{"compound": "ordered PbS0.5Se0.5(110)", "space_group": "#123", "system": "film thickness 9.0 Å", "method": "HSE06@PBE", "ionization potential [eV]": 4.6}
{"compound": "KPd2O3", "space_group": "R-3m", "method": "SCAN", "remark": "doubtful: it includes the strain energy of another functional's geometry", "energy of formation [eV per atom]": -1.0}
{"compound": "WMo3Se3Te5", "space_group": "#156", "system": "neutral Mo-on-Se antisite defect (site 2 of 3), 36-atom supercell, elemental reference states", "method": "r2SCAN+rVV10", "remark": "doubtful: it includes the strain energy of another functional's geometry", "defect formation energy [eV]": 4.9}
{"compound": "CoNi2Al3(10-10)", "space_group": "#164", "system": "film thickness 14.0 Å", "method": "DFT (PBEsol)", "work function [eV]": 4.5}
{"compound": "TiNbSi4", "space_group": "#11", "method": "DFT (r2SCAN)", "energy of formation [eV per atom]": -0.5}
{"compound": "Y2Si3N4O3 melilite(100)", "system": "film thickness 3.8 Å", "method": "WC", "electron affinity [eV]": 2.2}
{"compound": "ordered MoS1.5Te0.5", "space_group": "#156", "system": "substitutional Bi on the Te site, site fraction 1/4", "method": "r2SCAN+rVV10", "remark": "doubtful: it includes the strain energy of another functional's geometry", "substitution energy [eV]": 1.3}
{"compound": "TiTaAl2", "space_group": "Pmmm", "system": "Hf substituting for Ta, 1 in 8", "method": "DFT (r2SCAN)", "density of states within about 0.4 eV of the Fermi level [states/eV per atom]": 0.591}
{"compound": "KAgGeF6", "space_group": "#216", "system": "neutral vacant K site, supercell size: 36 atoms", "method": "MS2", "net spin moment of the cell [μB]": 1, "largest spin moment on one atom [μB]": 0.199}
{"compound": "ordered AlP0.5As0.5(100)", "space_group": "#31", "system": "film thickness 9.9 Å", "method": "DFT-LDA", "remark": "doubtful: it includes the strain energy of another functional's geometry", "surface energy [J/m²]": 1.0}
{"compound": "GaPSe4(100)", "space_group": "#82", "system": "film thickness 9.0 Å", "method": "DFT (PBE)", "ionization potential [eV]": 5.8}
{"compound": "In2PBr(100)", "space_group": "#31", "system": "film thickness 8.3 Å", "method": "HSE06@PBE", "computed band gap [eV]": 1.0}